Calculated properties

- tetragonal Sc3ZrPt12 intermetallic [P4/mmm]: DFT (r2SCAN) avg. Bader charge (Sc) 1.72 e, avg. Bader charge (Zr) 1.95 e, avg. Bader charge (Pt) -0.59 e
- cubic SrMn4F12 (strontium manganese fluoride) [Im-3m]: r2SCAN+U avg. Bader charge (Sr) 1.74 e, avg. Bader charge (Mn) 1.88 e, avg. Bader charge (F) -0.77 e
- monoclinic Mg3PtIn intermetallic [C2/m]: DFT (r2SCAN) avg. Bader charge (Mg) 1.49 e, avg. Bader charge (Pt) -2.90 e, avg. Bader charge (In) -1.58 e
- orthorhombic CaLaNi2Al4 intermetallic [Amm2]: DFT (r2SCAN) avg. Bader charge (Ca) 1.35 e, avg. Bader charge (La) 1.32 e, avg. Bader charge (Ni) -2.91 e, avg. Bader charge (Al) 0.79 e
- triclinic Nb4VO12 (niobium vanadium oxide) [P1]: r2SCAN+U avg. Bader charge (Nb) 2.89 e, avg. Bader charge (V) 2.19 e, avg. Bader charge (O) -1.14 e
- tetragonal Zn2AuGaTe4 (zinc gold gallium telluride) [I-42m]: r2SCAN+rVV10 avg. Bader charge (Zn) 0.59 e, avg. Bader charge (Au) -0.26 e, avg. Bader charge (Ga) 0.71 e, avg. Bader charge (Te) -0.41 e
- Sc2RuInC [P4/mmm]: DFT (r2SCAN) avg. Bader charge (Sc) 1.57 e, avg. Bader charge (Ru) -0.49 e, avg. Bader charge (In) -0.99 e, avg. Bader charge (C) -1.65 e
- orthorhombic Ba3Sb2O [Cmcm]: r2SCAN+rVV10 avg. Bader charge (Ba) 1.35 e, avg. Bader charge (Sb) -1.30 e, avg. Bader charge (O) -1.46 e